Q: What does r²SCAN+rVV10 give for the reaction Te-O + HF → Te-F + H-O of one molecule with one Te-O bond in non-crystalline TeO2 (product state for one 2.13 Å Te–O bond chosen for a low-energy transition state, attacked Te bonded to 4 O, leaving O bonded to 2 Te with a bond angle of 112°) (remark: a learned potential made the glass; the molecule splits at another bond first)?
A: The distance from the attacked Te to the leaving O is 3.24 Å, the distance from the attacked Te to the molecule's F is 2.19 Å, the distance from the molecule's F to the transferred H is 1.69 Å and the distance from the leaving O to the transferred H is 0.99 Å.